Simulation summary

| compound | symmetry | theory | formation energy per atom [eV per atom] |
|---|---|---|---|
| Sc3C2 | C2/m | r²SCAN | -0.58 |